Task: estimate the DFT (PBE) result for the (11$\bar{2}$0) surface plane of hcp hafnium (space group No. 194) (4.8 Å slab).
Answer: specific surface energy 1.81 J m-2

Q: What does DFT (PBEsol) give for Al$_{2}$CTe (space group No. 160)?
A: The a-axis length is 3.625 Å and the c is 20.01 Å.

Q: What does DFT (PBEsol) give for the (110) surface of galena (PbS) (space group Fm-3m) (12.5 Å film)?
A: The specific surface energy is 0.40 J m-2.

Task: estimate the DFT (LDA) result for a neutral Si vacancy (next to 3 Si and 1 Sn) in SnGeSi (space group P3m1) (24-atom cell).
Answer: D(E) averaged from about 0.4 eV below to about 0.4 eV above E$_{F}$ 0.268 states/eV per atom

Task: estimate the optB88-vdW result for the point defect Sb$_\text{Sn}$ in SnPtTe$_{4}$ (space group No. 10) (substitution level 1/4).
Answer: D(E) averaged from about 0.4 eV below to about 0.4 eV above E$_{F}$ 0.410 states/eV per atom

Task: estimate the DFT (PBEsol) result for PtLiAgH$_{2}$ (space group No. 15) (remark: doubtful: the cell and its end members may not have kept one structure).
Answer: alloy formation enthalpy from the Immm parent compounds PtAg$_{2}$H$_{2}$ and PtLi$_{2}$H$_{2}$ -1.598 meV per atom

Q: What does DFT (PBEsol) give for the (1 0 0) surface plane of NiZnAl$_{4}$ (space group No. 97) (6.0 Å slab)?
A: The specific surface energy is 1.24 J m-2.

Q: What does LDA+U give for the (0 0 1) surface plane of TiGe$_{2}$O$_{6}$ (space group No. 5) (5.8 Å slab) (remark: doubtful: it includes the strain energy of another functional's geometry)?
A: The specific surface energy is 1.36 J m-2.

Q: What does PET-OMat-S+D3(BJ) (machine-learned potential) give for the point defect Cl$_\text{S}$ (site 5 of 5) in Sn$_{3}$S$_{5}$Se (space group No. 156) (substitution level 1/20)?
A: The ΔE$_{sub}$ is -0.53 eV.

Task: estimate the DFT (PBE) result for a (0001) film of CrSn2 (about 10 Å thick, with Mo for the outermost Cr).
Answer: net magnetic moment μ 0.48 μ_B/atom

Q: What does SCAN give for TiNb$_{4}$CN$_{4}$ (space group No. 12)?
A: The D(E) averaged from about 0.4 eV below to about 0.4 eV above E$_{F}$ is 0.401 states/eV per atom.

Task: estimate the DFT (r2SCAN) result for the (10-10) surface of hcp Pd (space group P63/mmc) (14.4 Å film).
Answer: D(E) averaged from about 0.2 eV below to about 0.2 eV above E$_{F}$ 1.658 states/eV per atom